Computed values

## reaction 1/2 AlH3(N(CH3)3)(g) + 1/2 [IrCl3]2(g) → Ir(s) + 1/2 AlCl3(g) + 1/2 N(CH3)3(g) + 3/2 HCl(g)
rev-vdW-DF2 results
remark: this method missed its lab check, putting depositions too far uphill
reaction energy without zero-point or thermal corrections: -3.40 eV
reaction free energy at 200 °C with each gas at 1 bar: -4.38 eV
reaction free energy at 300 °C with each gas at 1 bar: -4.58 eV
reaction free energy at 400 °C with each gas at 1 bar: -4.77 eV

## a free-standing (111) film of 5 cation layers cut from polar orthorhombic (Pca21) Hf0.5Zr0.5O2, polar axis c, Hf and Zr in alternate planes, with 6 H2O taken up on each face per 45 Å² cell
r2SCAN+rVV10 results
remark: not checked against measurements
E(parent bulk) − E(monoclinic P21/c bulk): 38.7 meV per cation

## layered hexagonal GaN constrained to remain unbuckled with Sc/(total cations) = 41.7% and the dopants filling entire cation rows along the c direction, supercell of Ga$_{28}$Sc$_{20}$N$_{48}$, σ$_{ij}$ = 0 for all components
DFT (LDA) results
a lattice parameter: 3.456 angstrom
c lattice parameter: 4.466 angstrom

## LiGe (space group I41/amd), r2SCAN structure
PBEsol + Boltzmann transport with a constant mean free path results
remark: the same calculation in r2SCAN missed its lab check
weak-field ordinary Hall coefficient at 295 K with the magnetic field along the a axis: 5.82 ×10⁻¹⁰ m³/C
low-field ordinary Hall coeff. (295 K, B ∥ c, n-type negative): 1.66 ×10⁻¹⁰ m³/C
direction-averaged ordinary low-field Hall coefficient R$_{H}$ at 295 K (negative for electrons): 4.43 ×10⁻¹⁰ m³/C

## NiSi$_{2}$(111) surface reaction of H$_{2}$O* with O* to yield 2 OH* (terminating layer Si)
harmonic transition-state theory on rev-vdW-DF2 results
remark: this method missed its lab check on barriers
200 °C forward rate constant per site at unit coverages, log10(k/s⁻¹): 12.3
300 °C forward rate constant per site at unit coverages, log10(k/s⁻¹): 12.3
400 °C forward rate constant per site at unit coverages, log10(k/s⁻¹): 12.3
common logarithm of the rate constant of the back reaction in s⁻¹ per site, at 300 °C and unit coverages: -4.5

## sinoite (disilicon dinitride oxide), zinc replacing silicon, defect charge -1, electron spin 1/2, point symmetry ~C1
r2SCAN on HSE06 geometries results
N↑ − N↓ summed over all N atoms: 0.90 electrons
N↑ − N↓ summed over all O atoms: 0.06 electrons
N↑ − N↓ summed over all Si atoms: 0.01 electrons
N↑ − N↓ summed over all Zn atoms: 0.04 electrons

## reaction [Fe(H$_{2}$O)$_{6}$]³⁺ + SO$_{3}$²⁻ ⇌ [Fe(SO$_{3}$)(H$_{2}$O)$_{5}$]⁺ + H$_{2}$O in aqueous solution, ligand, in any protonation state: sulfite
r2SCAN-D4/SMD//B3LYP-D4 with 12 explicit outer waters results
remark: the same calculation in ωB97M-V/SMD missed its lab check; the method's mean absolute error on like measurements is 1.9 log units
base-10 logarithm of the binding constant K at 25 °C: 11.6

## HfAuGa (space group P-6m2), r2SCAN structure
PBEsol + Boltzmann transport with a constant mean free path results
remark: the same calculation in r2SCAN missed its lab check; the mean Hall coefficient's sign depends on the scattering that is assumed
weak-field ordinary Hall coefficient at 295 K with the magnetic field along the a axis: -13.9 ×10⁻¹⁰ m³/C
low-field ordinary Hall coeff. (295 K, B ∥ c, n-type negative): 18.0 ×10⁻¹⁰ m³/C
direction-averaged ordinary low-field Hall coefficient R$_{H}$ at 295 K (negative for electrons): -3.27 ×10⁻¹⁰ m³/C